{"formula": "Cu3SbS4", "sg": "Pmn2_1", "xc": "r2SCAN", "lattice parameter along the a axis [Å]": 7.552, "lattice parameter b [Å]": 6.543, "c-axis lattice parameter [Å]": 6.266}
{"formula": "MgPbSn4Se6", "sg": "P2/m", "case": "neutral Se vacancy defect (VSe) (site 2 of 4), 24-atom cell, from the pure elements", "xc": "r2SCAN", "ΔEf [eV]": 2.3}
{"formula": "Ti5CuSb2", "sg": "C2/c", "case": "neutral Sb-on-Cu antisite (SbCu), 32-atom cell, from the pure elements", "xc": "r²SCAN+D3(BJ)+SOC", "remark": "doubtful: it includes the strain energy of another functional's geometry", "ΔEf [eV]": -1.8}
{"formula": "BaCuBiSe3", "sg": "P2_1/m", "case": "(010)-oriented surface, 10.4 Å film", "xc": "LDA", "E_vac − E_CBM [eV]": 3.6}
{"formula": "Hf2TaRh3Zn6", "sg": "Cmm2", "xc": "PBEsol", "volume per atom [A^3/atom]": 15}
{"formula": "L21 TiCo2Al", "case": "Ni incorporated on the Co sublattice (NiCo), 1 in 16", "xc": "PBEsol", "density of states N(E) averaged over approximately EF ± 0.4 eV [states/eV per atom]": 0.622, "spin polarization near the Fermi level [%]": 27.56, "total magnetization of the cell [Bohr magnetons]": 6.988, "max. atomic spin moment ms [Bohr magnetons]": 0.701}
{"formula": "GaAl3N4", "sg": "P-4m2", "case": "Cd substituting for Al (site 2 of 2), 1 in 24", "xc": "r²SCAN+D3(BJ)", "total magnetization of the cell [Bohr magnetons]": 1, "max. atomic spin moment ms [Bohr magnetons]": 0.166}
{"formula": "Y2Hf4C3N3", "sg": "P2/m", "xc": "rMS-RPBEl", "density of states N(E) averaged over approximately EF ± 0.4 eV [states/eV per atom]": 0.158}
{"formula": "Heusler Co2MnGa", "observed": "ordered moment = 3 μB (L21, for Mn)", "xc": "PBEsol", "density of states N(E) averaged over approximately EF ± 0.4 eV [states/eV per atom]": 0.711, "spin polarization near the Fermi level [%]": 59.44, "max. atomic spin moment ms [Bohr magnetons]": 2.641}
{"formula": "NbPdSi", "sg": "P-62m", "case": "(10-10)-oriented surface, 9.2 Å film", "xc": "mBEEF", "workfunction [eV]": 4.4}
{"formula": "ZrTeS4", "sg": "C2/m", "xc": "rVV10", "conduction-band effective mass [m₀]": 0.21}
{"formula": "Co2Ni8Zn", "sg": "C2/m", "case": "(100)-oriented surface, 6.1 Å film", "xc": "HISS", "remark": "doubtful: the cells may be in different spin or electronic states, so their differences needn't come from the stated change", "workfunction [eV]": 4.0}
{"formula": "NiAuSn6", "sg": "C2/m", "xc": "r2SCAN", "closest atom–atom distance [Å]": 2.522}
{"formula": "Y3UBi4", "sg": "Pm-3m", "xc": "PBEsol", "crystallographic density Dx [g cm⁻³]": 9.157, "average nearest-neighbor distance [Å]": 3.121, "lattice parameter along the a axis [Å]": 6.241, "mean bond length at the U site for 6-fold coordination [Å]": 3.121, "mean bond length at the Y site for 6-fold coordination [Å]": 3.121}
{"formula": "Au7Ag2", "sg": "P-31m", "xc": "WC", "remark": "doubtful", "density of states N(E) averaged over approximately EF ± 0.4 eV [states/eV per atom]": 0.327}
{"formula": "HfS", "sg": "I41md", "case": "(100) surface, 11.8 Å film", "xc": "r²SCAN+SOC", "E_vac − E_CBM [eV]": 4.1}
{"formula": "trirutile Ta2VO6", "case": "Nb incorporated on the Ta sublattice (Nb(Ta)), 1 in 8", "xc": "PBEsol", "remark": "not the ground state; doubtful: the moment doesn't fit the electron count, so bands are partly filled on this k-mesh", "total magnetization of the cell [Bohr magnetons]": 11.5, "max. atomic spin moment ms [Bohr magnetons]": 1.907}
{"formula": "SrAuO2", "sg": "C2/m", "case": "S incorporated on the O sublattice (SO) (4-fold site), 1 in 12", "xc": "DD-RSH-CAM", "computed widest band gap in the vicinity of the Fermi level [eV]": 3.380, "computed occupied-unoccupied gap [eV]": 3.380}
{"formula": "MgPbS2", "sg": "C2/m", "xc": "PBEsol", "remark": "without LO-TO splitting", "highest phonon wavenumber at q = 0 (without LO–TO splitting) [cm⁻¹]": 268}
{"formula": "Nb4N3", "sg": "Fmmm", "xc": "HSEsol", "density of states N(E) averaged over approximately EF ± 0.4 eV [states/eV per atom]": 0.304}
{"formula": "LuIn8As9", "sg": "Cm", "case": "close pair", "xc": "HSE06", "computed widest band gap in the vicinity of the Fermi level [eV]": 0.742, "computed occupied-unoccupied gap [eV]": 0.742, "E_int of the pair (< 0 for attraction) [eV]": -0.022}
{"formula": "BaCu2Al3", "sg": "Cmcm", "xc": "HSE12", "density of states N(E) averaged over approximately EF ± 0.4 eV [states/eV per atom]": 0.199}
{"formula": "Mo2Co3Pt4", "sg": "C2/m", "xc": "PBEsol+DMFT", "largest local d moment surviving at long times in the paramagnet [Bohr magnetons]": 0.826, "max. instantaneous d moment [Bohr magnetons]": 1.788, "quasiparticle mass enhancement 1/Z": 1.776}
{"formula": "BiAs3", "sg": "R-3m", "case": "neutral Bi vacancy defect (VBi), 32-atom cell, As-rich", "xc": "LDA", "remark": "doubtful: it includes the strain energy of another functional's geometry", "ΔEf [eV]": 1.8}
{"formula": "Zr3O", "sg": "P6_322", "case": "Re incorporated on the Zr sublattice (ReZr), 1 in 18", "xc": "r²SCAN+SOC", "ΔE_sub [eV]": 2.3}
{"formula": "Co2NiAl4", "sg": "R3m", "case": "(11-20)-oriented surface, 6.8 Å film", "xc": "PBEsol", "surface energy γ [J m⁻²]": 1.9}
{"formula": "Mg2Ga2AlVS6Se2", "sg": "Cm", "xc": "r2SCAN", "max. atomic spin moment ms [Bohr magnetons]": 1.849, "median of the optical transition energies [eV]": 6.181, "formation energy referenced to the Cm phases of MgGaAlS3Se and MgGaVS3Se [meV/atom]": -0.846}
{"formula": "TaV4Ga3", "sg": "Immm", "case": "(100)-oriented surface, 8.5 Å film", "xc": "r²SCAN+SOC", "remark": "doubtful: it includes the strain energy of another functional's geometry", "surface energy γ [J m⁻²]": 2.2}
{"formula": "RuGa2Al6", "sg": "P31m", "case": "neutral Ga-on-Al antisite (13-fold site), 27-atom cell", "xc": "r2SCAN", "density of states N(E) averaged over approximately EF ± 0.4 eV [states/eV per atom]": 0.253}
{"formula": "HfNiSi2", "sg": "P4/nmm", "xc": "PET-OMat-S (machine-learned potential)", "lowest optical phonon frequency at Γ (imaginary shown as negative) [cm⁻¹]": 104.4}
{"formula": "Mo4CoGaS8", "sg": "F-43m", "xc": "r2SCAN", "density of states N(E) averaged over approximately EF ± 0.4 eV [states/eV per atom]": 0.314, "spin polarization near the Fermi level [%]": -81.61, "max. atomic spin moment ms [Bohr magnetons]": 1.185}
{"formula": "CsKCdSn", "sg": "Amm2", "case": "neutral native K interstitial (K(i)), 32-atom cell", "xc": "SCAN+rVV10", "computed widest band gap in the vicinity of the Fermi level [eV]": 0.331, "computed occupied-unoccupied gap [eV]": 0.000}